Simulation summary

r2SCAN meta-GGA run on PtNiSi2 (Pmn2_1, no. 31) finished: density = 9.472 g/cm³, mean distance to the nearest neighbour = 2.347 Å, lattice constant a = 3.498 Å, lattice constant b = 5.360 Å, lattice constant c = 5.796 Å, mean distance from the Pt site to its 10 nearest neighbours = 2.589 Å
DFT (PBEsol) run on CsYSnCl6 (P312, no. 149), -2.25% biaxial strain in the (0001) plane (remark: without LO-TO splitting) finished: highest zone-center phonon = 256 cm-1